| formula | space group | functional | DOS(E_F) [per eV per atom] |
|---|---|---|---|
| Nb2PtSe6 | C2/m | r²SCAN+rVV10 | 0.34 |
| ErIrGa | Pnma | DFT-r2SCAN | 0.50 |
| YPd9Al2 | P4/mmm | DFT-r2SCAN | 0.63 |
| AgMgSnSe4 | Imma | r²SCAN+rVV10 | 0.35 |
| BaPd2GeSb | P4/nmm | DFT-r2SCAN | 0.53 |
| Ca3Ag2Zn2Sb4 | P-3m1 | r²SCAN+rVV10 | 0.068 |
| CsNa2Te2 | P2_1/m | r²SCAN+rVV10 | 0.056 |
| Y9In3C2 | P-3m1 | DFT-r2SCAN | 0.49 |